DFT results

Li3FeCuH6 (R-3m) | r²SCAN with spin–orbit coupling | r2SCAN gap with the coupling: 1.50 eV
Mg3Sn5 (Cmmm, orthorhombic) | DFT-r2SCAN | density: 5.62 g/cm³
CaY5Ru4 (P4/mmm, tetragonal) | DFT-r2SCAN | unscreened plasma energy of free electrons: 4.54 eV | least unscreened plasma energy over polarisations: 4.04 eV | lowest plasmon: 11.43 eV | plasmonic quality −ε1/ε2 at 633 nm: 0.18 | sunlight absorbed by an opaque piece: 43 % | daylight through a 10 nm film: 38 %
Ba2Zn(PO4)2 (C2/m, monoclinic) | DFT-r2SCAN | energy above hull: 37 meV/atom | cohesive energy: 5.49 eV/atom | density: 4.18 g/cm³
bcc V | DFT-r2SCAN | interband ε2 (0.5 eV): 5.7 | interband ε2 (0.75 eV): 7.2 | interband ε2 (1 eV): 8.9 | interband ε2 (1.25 eV): 8.8 | interband ε2 (1.5 eV): 9.9 | interband ε2 (2 eV): 20
Ca2Au4InGa3 (P-4m2) | DFT-r2SCAN | mean Bader basin volume (Ca): 14.8 Å³ | mean Bader basin volume (Au): 27.4 Å³ | mean Bader basin volume (In): 20.8 Å³ | mean Bader basin volume (Ga): 17.0 Å³
AlTaO4 (C2/m) | DFT-r2SCAN | electrons per atom (filled shells, Al 3p): 0.6 | band centre from the valence band top (filled shells, Al 3p): -3.65 eV | electrons per atom (filled shells, Ta 5d): 2.3 | band centre from the valence band top (filled shells, Ta 5d): -3.50 eV | electrons per atom (filled shells, O 2p): 5.0 | band centre from the valence band top (filled shells, O 2p): -2.33 eV
Fe7PtN2 (Fm-3m, cubic) | DFT-r2SCAN | reflectance (450 nm): 50 % | reflectance (550 nm): 51 % | reflectance (633 nm): 50 % | reflectance (650 nm): 50 %
WMoSe2S2 (P3m1, trigonal) | r²SCAN shifted to the HSE06 gap with spin–orbit coupling | theoretical onset above band gap: 1.03 eV | onset of direct absorption at 10 per μm: 2.12 eV | direct absorption at 589 nm: 9.5 per μm | efficiency of an ideal solar cell 0.5 μm thick by direct absorption: 8.6 %
La2HgI6 (P-31m, trigonal) | r²SCAN with spin–orbit coupling | valence spin splitting: 0.00 meV | valence spin splitting coefficient α: 0.00 eV Å | conduction spin splitting: 0.00 meV | conduction spin splitting coefficient α: 0.00 eV Å
WMoSe3S (P-6m2, hexagonal) | r²SCAN+rVV10 | electrons per atom (filled shells, S 3p): 4.3 | band centre from the valence band top (filled shells, S 3p): -4.36 eV
SrCu(TeO3)2 (C2/c, monoclinic) | r²SCAN+U | magnetic moment: 0.00 μB/atom
MnGe2Te2F2 (P-4m2, tetragonal) | DFT-r2SCAN | electron density of states mass: 0.39 m_e | effective density of conduction states at 300 K: 6.2e+18 per cm³ | distance to the next conduction band of its spin: 0.13 eV | hole mass: 0.37 m_e | hole density of states mass: 1.1 m_e | effective density of valence states at 300 K: 2.7e+19 per cm³
Rb2CuClF3 (Aea2, orthorhombic) | r²SCAN+U | mean spins with what they induce (Cu): 1 μB
Pu(HF2)F2 (Cmcm, orthorhombic) | r²SCAN+U | sizes of spin moments (with spin-orbit coupling, Pu): 4.25 μB
LiHgOCl (Pmma) | r²SCAN+rVV10 shifted to the HSE06 gap | refractive index at 589 nm (along a): 2.08 | refractive index at 589 nm (along b): 1.89 | refractive index at 589 nm (along c): 2.06
KTl3Zn2F8 (P-3m1, trigonal) | DFT-r2SCAN | electrons per atom (filled shells, K 3p): 6.0 | band centre from the valence band top (filled shells, K 3p): -10.22 eV | electrons per atom (filled shells, Tl 6s): 1.9 | band centre from the valence band top (filled shells, Tl 6s): -1.93 eV | electrons per atom (filled shells, Tl 6p): 0.4 | band centre from the valence band top (filled shells, Tl 6p): -2.36 eV
La6Rh3Te (P2_1/m, monoclinic) | DFT-r2SCAN | states at the Fermi level per eV per atom of its element (La 5d): 0.77 | states at the Fermi level per eV per atom of its element (La 4f): 0.076 | states at the Fermi level per eV per atom of its element (Rh 4d): 0.11 | states at the Fermi level per eV per atom of its element (Te 5s): 0.013 | states at the Fermi level per eV per atom of its element (Te 5p): 0.071
Ca2Si9B36C (Cm, monoclinic) | DFT-r2SCAN | mean Bader basin volume (Ca): 11.9 Å³ | mean Bader basin volume (Si): 13.2 Å³ | mean Bader basin volume (B): 9.2 Å³ | mean Bader basin volume (C): 14.7 Å³
Ti4NiRh3 (P4/mmm) | DFT-r2SCAN | formation energy: -0.68 eV/atom
AgSeF5 (Cc, monoclinic) | DFT-r2SCAN | electrons per atom (filled shells, Ag 4d): 9.9 | band centre from the valence band top (filled shells, Ag 4d): -0.62 eV | electrons per atom (filled shells, Se 4p): 1.7 | band centre from the valence band top (filled shells, Se 4p): -6.67 eV | electrons per atom (filled shells, F 2p): 5.4 | band centre from the valence band top (filled shells, F 2p): -4.16 eV
Ca3Ir8B6 (Fmmm, orthorhombic) | DFT-r2SCAN | reflectance (450 nm): 43 % | reflectance (550 nm): 46 % | reflectance (633 nm): 50 % | reflectance (650 nm): 50 %
CaY2Al6 (P6/mmm) | DFT-r2SCAN | colour CIELAB (L*): 79 | colour CIELAB (a*): 0.00 | colour CIELAB (b*): -2 | colour CIELAB (C*): 2
Ca3Ge(SO4)2(OH)6·3H2O (P6_3/mmc, hexagonal) | DFT-r2SCAN | electrons per atom (filled shells, Ge 4s): 0.6 | band centre from the valence band top (filled shells, Ge 4s): -7.56 eV | electrons per atom (filled shells, Ge 4p): 1.0 | band centre from the valence band top (filled shells, Ge 4p): -4.43 eV | electrons per atom (filled shells, H 1s): 0.3 | band centre from the valence band top (filled shells, H 1s): -6.02 eV
Na6MnF12 (P-1) | r²SCAN+U | electron mass (at 23° from the normal to the ac plane): 24 m_e | electron mass (at 7° from [10−1]): 41 m_e
Ba8NiAu2Zn (P2/m, monoclinic) | DFT-r2SCAN | volume: 48.4 Å³/atom
CaSc2Au2 (P4/mbm) | DFT-r2SCAN | reflectance (450 nm): 41 % | reflectance (550 nm): 56 % | reflectance (633 nm): 62 % | reflectance (650 nm): 63 %
La2Pd5Cu2In (P4/mbm, tetragonal) | DFT-r2SCAN | nearest neighbours (Pd–Cu): 2.56 Å | nearest neighbours (La–Cu): 2.78 Å | nearest neighbours (Pd–In): 2.88 Å
DyNi4P2 (P4_2/mnm, tetragonal) | DFT-r2SCAN (remark: metallic, and in good metals electrons carry most of the heat) | bulk over shear modulus: 2.17 | longitudinal sound speed: 5.89 km/s | transverse sound speed: 3.15 km/s | mean sound speed: 3.52 km/s | Debye temperature: 449 K | minimum lattice thermal conductivity: 1.2 W/(m K)
MnIn2VCl6 (P-1, triclinic) | r²SCAN+U shifted to the HSE06 gap | onset of direct absorption at 1 per μm: 4.02 eV | theoretical onset above band gap: 0.70 eV | onset of direct absorption at 10 per μm: 4.71 eV | direct absorption at 589 nm: 0.00 per μm | efficiency of an ideal solar cell 0.5 μm thick by direct absorption: 0.5 %
CaPaNb2O8 (I-4, tetragonal) | r²SCAN shifted to the HSE06 gap | refractive index at 589 nm (across c): 2.40 | refractive index at 589 nm (along c): 2.28
HoNiGa (Pnma, orthorhombic) | DFT-r2SCAN | states at the Fermi level: 0.56 per eV per atom